Rh2GeAs (space group #26) by PBEsol -> calculated band gap 0.0 eV
YNiLi (space group #51) by PBEsol -> lowest optical phonon at the zone centre (negative if imaginary) -53.72 cm⁻¹
Mn3Fe3PtCo (space group #99) by PBEsol (remark: doubtful) -> magnetic moment 0.7 μB per atom
MgCu2O3 (space group #59), uniaxial strain ε = +0.5% along [100] by r²SCAN (remark: doubtful: the average over energy may be far from the value at the Fermi level itself, and can even change the other way) -> density of states within about 0.4 eV of the Fermi level 0.351 states/eV per atom
Ca2In (space group #62), ε_biax = -1% in the (001) plane by r²SCAN -> density of states within about 0.4 eV of the Fermi level 0.722 states/eV per atom, energy relative to the unstrained cell 1.482 meV/atom, mean in-plane stress, positive in tension -0.646 GPa
zincblende SiGe, -3.6% strain along [001], no Poisson relaxation by MACE-MPA-0 (machine-learned potential) -> energy relative to the unstrained cell 10.38 meV/atom, uniaxial stress, positive in tension -4.333 GPa
Hf2Nb2CN (space group P3m1), on the lattice of Ti2Nb2CN by WC -> density of states within about 0.2 eV of the Fermi level 0.565 states/eV per atom
alpha-MoCl4 (space group C2/m), on the lattice of NbCl4 by HSE06 -> largest spin moment on one atom 0.856 μB